Simulation summary

* cubic diamond (C), substitutional Ni dopant, charge -2, spin 1, about C3v symmetry, nucleus: C with 3 C at 1.48 to 1.50 Å and 1 Ni at 1.78 Å, 1.78 Å from the atom with the most spin, mean of 3 alike: DD-PBE0 on HSE06 geometries isotropic HFCC for ¹³C 12.6 MHz, dipolar ¹³C hyperfine coupling constant T (A∥ = a_iso + 2T) 10.8 MHz, Voronoi spin population of the atom 0.162 electrons